DFT results

Ru(0001) with O adatoms occupying 25% of the hcp hollow sites in a (2×2) array, reaction HfCp(NMe2)3 → C11H22HfN3* + H* (by C-H scission, on the surface's metal atoms; HfCp(NMe2)3 = (cyclopentadienyl)tris(dimethylamido)hafnium), surface cell area 1.01 nm²
functional: RPBE//r2SCAN+rVV10
remark: r2SCAN+rVV10 missed its lab check on barriers; crowded by its periodic images
transition-state energy (relative to the separated reactants): 1.95 eV

bare Cu(111) slab, reaction [C2H4S2]H* + Ru(EtCp)2 → [C2H4S2]Ru(EtCp)* + EtCpH (Ru(EtCp)2 = bis(ethylcyclopentadienyl)ruthenium) at a full inhibitor layer of 1,2-ethanedithiol (bound by ethanedithiol → C2H5S2* + ½ H2; 6.1 per nm²), surface cell area 1.48 nm²
functional: optB88-vdW//r2SCAN+rVV10
remark: not checked against measurements
transition-state energy (relative to the separated reactants): 0.77 eV
activation barrier (from the adsorbed state): 1.65 eV
reaction energy (from the separated reactants to the adsorbed products): -0.43 eV
reaction energy (from the separated reactants to the separated products): 1.05 eV

a-SiO2 with an OH site density of 4.1 sites/nm², reaction O-H* + HfCl4 → O-HfCl3* + HCl at a full inhibitor layer of (tert-butyl)(dimethylamino)dimethylsilane (bound by SiMe2(tBu)(NMe2) + H* → SiC6H15* + C2H7N; 2.1 per nm²), surface cell area 1.45 nm²
functional: rev-vdW-DF2//r2SCAN+rVV10
remark: not checked against measurements; one patch of a glass that a learned potential made; the slab has a lower form
transition-state energy (relative to the separated reactants): 0.24 eV
activation barrier (from the adsorbed state): 0.76 eV
shift of the transition-state energy by the inhibitor (inhibited less uninhibited surface, each at its best site): 0.71 eV
reaction energy (from the separated reactants to the adsorbed products): 0.04 eV
reaction energy (from the separated reactants to the separated products): 0.18 eV

clean (100)-oriented TiN surface, reaction HfCl4 → HfCl3* + Cl* at a full inhibitor layer of butanal (bound by butanal → C4H7O* + ½ H2; 5.6 per nm²), less one molecule per cell,, surface cell area 1.78 nm²
functional: r2SCAN+rVV10
remark: not checked against measurements; from a constrained structure, not a true saddle; other bonds change too; the top may be a constrained point on the way into the layer
transition-state energy (relative to the separated reactants): 0.16 eV
shift of the transition-state energy by the inhibitor (inhibited less uninhibited surface, each at its best site): 2.21 eV

a-HfO2 with an OH site density of 6.7 sites/nm², reaction O-H* + HfCp(NMe2)3 → O-Hf(C5H5)(NMe2)2* + HNMe2 (HfCp(NMe2)3 = (cyclopentadienyl)tris(dimethylamido)hafnium) at a full inhibitor layer of acetic acid (bound by AcOH + OH* → C2H3O2* + H2O; 6.7 per nm²), less one molecule per cell,, surface cell area 1.19 nm²
functional: ωB97M-V//r2SCAN+rVV10
remark: not checked against measurements; a surface atom is drawn up, over an unknown barrier; from a constrained structure, not a true saddle; one patch of a glass that a learned potential made; the inhibitors move aside, over an unknown barrier; the top may be a constrained point on the way into the layer
transition-state energy (relative to the separated reactants): 1.21 eV
shift of the transition-state energy by the inhibitor (inhibited less uninhibited surface, each at its best site): 3.02 eV

bare W(110) slab, reaction [C4H9S]* + AlCl3 → Cl* + [C4H9S]AlCl2* at a full inhibitor layer of butanethiol (bound by BuSH → C4H9S* + ½ H2; 6.1 per nm²), less one molecule per cell,, surface cell area 1.48 nm²
functional: rev-vdW-DF2//r2SCAN+rVV10
remark: not checked against measurements; the reference layer relaxed to a lower form; the top may be a constrained point on the way into the layer
transition-state energy (relative to the separated reactants): 0.15 eV

bare Mo(110) slab, reaction MoF6 → MoF4* + F* + F* at a full inhibitor layer of butanal (bound by butanal → C4H7O* + ½ H2; 5.9 per nm²), less one molecule per cell,, surface cell area 1.54 nm²
functional: r2SCAN+rVV10
remark: not checked against measurements; from a constrained structure, not a true saddle; the inhibitors move aside, over an unknown barrier; the top may be a constrained point on the way into the layer
transition-state energy (relative to the separated reactants): -1.31 eV

a-Al2O3 with an OH site density of 7.2 sites/nm², reaction O-H* + MoO2(acac)2 → O-MoO2(acac)* + Hacac (MoO2(acac)2 = bis(acetylacetonato)dioxomolybdenum) at a full inhibitor layer of (dimethylamino)trimethylsilane (bound by SiMe3(NMe2) + H* → SiC3H9* + C2H7N; 2.7 per nm²), surface cell area 1.11 nm²
functional: ωB97M-V//r2SCAN+rVV10
remark: not checked against measurements; from a constrained structure, not a true saddle; one patch of a glass that a learned potential made; the slab has a lower form; the true top may be higher
transition-state energy (relative to the separated reactants): 0.30 eV
activation barrier (from the adsorbed state): 1.29 eV

OH-terminated a-WO3 (4.1 OH/nm²) as a model for tungsten native oxide, reaction O-H* + HfCl4 → O-HfCl3* + HCl at a full inhibitor layer of 3-hexyne (bound by hexyne + H* → C6H11*; 2.7 per nm²), less one molecule per cell,, surface cell area 1.46 nm²
functional: optB88-vdW//r2SCAN+rVV10
remark: not checked against measurements; one patch of a glass that a learned potential made
transition-state energy (relative to the separated reactants): -0.46 eV
activation barrier (from the adsorbed state): 0.61 eV
shift of the transition-state energy by the inhibitor (inhibited less uninhibited surface, each at its best site): 0.32 eV
reaction energy (from the separated reactants to the separated products): -0.17 eV

bare Co(0001) slab, reaction Hf(NMe2)4 → C8H23HfN4* + H* (by C-H scission; Hf(NMe2)4 = tetrakis(dimethylamido)hafnium) at a full inhibitor layer of butylphosphonic acid (bound by BuPO3H2 → PC4H10O3* + ½ H2; 5.4 per nm²), less one molecule per cell,, surface cell area 1.47 nm²
functional: rev-vdW-DF2//r2SCAN+rVV10
remark: not checked against measurements; from a constrained structure, not a true saddle
transition-state energy (relative to the separated reactants): 3.85 eV
activation barrier (from the adsorbed state): 4.46 eV